Calculations on HfO8SiSn2 (Pmmn) with SevenNet-0 (machine-learned potential) yield a volume per atom of 11.4 Å³ per atom.